[rev-vdW-DF2] SiH2I2 adsorbed on bare TiN(100), coverage 0.86 per nm², intact (remark: partly dissociated, with a bond stretched by over 18%): shortest bond from adsorbate I to surface Ti = 2.85 Å
[rev-vdW-DF2] SiHI3/C54-TiSi2(111) (Si-terminated) (remark: some starts fell apart, so it may be short-lived): shortest bond from adsorbate I to surface Ti = 3.15 Å, longest I-Si bond length within the adsorbate = 2.52 Å, Si-H bond length within the adsorbate = 1.49 Å